First-principles data

L10 FeNi, (101)-oriented surface; r2SCAN (remark: on (101), next to Fe and Ni); r2SCAN energy of CO2 fragments coadsorbed on neighboring sites: -1.17 eV
TiFeNi6 [P4/mmm, No. 123], (201)-oriented surface; r2SCAN (remark: on (201), C next to Ni, O to Ni and Ti); r2SCAN energy of CO2 fragments coadsorbed on neighboring sites: -2.25 eV
Cu15Si4 [I-43d, No. 220], (111)-oriented surface; r2SCAN (remark: on the Cu side of (111), C next to Cu, O to Cu and Si); r2SCAN energy of CO2 fragments coadsorbed on neighboring sites: -0.37 eV
Fe3Sn7 [Im-3m], (100) surface; r2SCAN (remark: on (100), C next to Fe, O to Fe and Sn); r2SCAN energy of CO2 fragments coadsorbed on neighboring sites: -0.79 eV